{"formula": "W2O3IBr3", "sg": "Cm", "xc": "LDA", "remark": "doubtful: it includes the strain energy of another functional's geometry", "formation energy [eV/atom]": -1.64}
{"formula": "Sn4Bi2P", "sg": "R-3m", "case": "neutral Sn interstitial, 28-atom cell", "xc": "r²SCAN", "density of states within about 0.4 eV of the Fermi level [states/eV per atom]": 0.370}
{"formula": "BaLa2Co", "sg": "R3m", "xc": "r²SCAN", "density of states within about 0.4 eV of the Fermi level [states/eV per atom]": 1.004}
{"formula": "Ag2In", "case": "(101)-cut slab, ~8 Å slab cut parallel to {610} of the cubic parent structure, with Bi occupying the outermost In sites", "xc": "WC", "density of states within about 0.2 eV of the Fermi level [states/eV per atom]": 0.360}
{"formula": "TiSb3P", "sg": "Pm", "xc": "r²SCAN", "theoretical band gap [eV]": 0.00}
{"formula": "YOs2Si2 (100) surface", "sg": "I4/mmm", "case": "d_slab = 4.1 Å", "xc": "HSE06", "work function [eV]": 4.51}
{"formula": "Sc6RuTe2", "sg": "P31m", "case": "P_Te defect, site fraction 1/6", "xc": "HSE06", "substitution energy [eV]": -0.56}
{"formula": "CdCN2 (cadmium carbodiimide)", "sg": "R-3m", "xc": "r2SCAN+D3(BJ)-ATM", "theoretical widest gap near the Fermi level [eV]": 2.817, "theoretical gap between filled and empty levels [eV]": 2.817}